Simulation summary

PBEsol on HSE06 geometries predicts that a substitutional tin dopant adjacent to a carbon interstitial (Sn_Si–Cᵢ) in Si (charge +1, spin 1/2, about Cs symmetry, nucleus: Si with 4 Si at 2.31 to 2.36 Å, 3.39 Å from the atom with the most spin, mean of 2 alike) (remark: sensitive to the k-mesh) has a net spin within the atom's Voronoi cell of 0.015 electrons.